Simulation summary

At the PBEsol on HSE06 geometries level, Li incorporated on the Ga sublattice adjacent to Zr incorporated on the Ga sublattice in monoclinic Ga$_{2}$O$_{3}$ (charge +1, spin 1, on the Ga site with 4 O at a mean 1.84 Å and the Ga site with 6 O at a mean 2.00 Å, about C1 symmetry, nucleus: Ga with 6 O at 1.92 to 2.09 Å, 2.02 Å from the atom with the most spin) shows a quadrupole coupling eQVzz/h of ⁶⁹Ga of 10.8 MHz and a net spin on the atom (in its Voronoi cell) of -0.005 electrons.
At the hybrid DFT (HSE06) level, Mn incorporated on the Ga sublattice adjacent to Zn incorporated on the Ga sublattice in hexagonal GaN (charge 0, spin 3/2, about Cs symmetry, nucleus: Ga with 4 N at 1.94 to 1.98 Å, 3.18 Å from the atom with the most spin, mean of 2 alike) shows a quadrupole coupling eQVzz/h of ⁶⁹Ga of 8.04 MHz, a field-gradient asymmetry η of 0.25, a net spin on the atom (in its Voronoi cell) of 0.005 electrons, a net s spin on the atom (in its PAW sphere) of 0.002 electrons and a net p spin on the atom (in its PAW sphere) of 0.003 electrons.